DFT results

We ran r2SCAN on 2H-GeSi (remark: doubtful: it includes the strain energy of another functional's geometry) and found that its energy relative to the I-4m2 structure is -416.7 meV/atom.
We ran PBEsol on SiSn [F-43m] and found that its energy relative to the I-4m2 structure is -132.1 meV/atom.
When PbSi [P6_3mc] is calculated with PET-OMAD-S (machine-learned potential), the energy relative to the I-4m2 structure is -48.48 meV/atom.
We ran rigid-ion Morse (force field) on α-quartz silica and found that its energy relative to the I-4m2 structure is -266.6 meV/atom.
When GeSb2Se4 [R3m] is calculated with rev-vdW-DF2, the energy relative to the I-4m2 structure is -79.25 meV/atom.
When HfZrO4 (HZO) [I4_1/a] is calculated with r2SCAN, the energy relative to the I-4m2 structure is -3.46 meV/atom.
When O4TiV [I-4m2] (F222 before optimization) is calculated with WC (remark: doubtful: it includes the strain energy of another functional's geometry), the energy relative to the I-4m2 structure is 0.07 meV/atom.
We ran PBEsol on zinc-blende GeSn and found that its energy relative to the I-4m2 structure is -70.92 meV/atom.
When PbSn [R-3m] is calculated with PBEsol (remark: doubtful: it includes the strain energy of another functional's geometry), the energy relative to the I-4m2 structure is -62.52 meV/atom.
We ran LDA+SOC on GaSi [F-43m] (remark: doubtful: it includes the strain energy of another functional's geometry) and found that its energy relative to the I-4m2 structure is 95.02 meV/atom.
When GaPb [Pm-3m] is calculated with PET-MAD-S 1.6 (machine-learned potential), the energy relative to the I-4m2 structure is -18.16 meV/atom.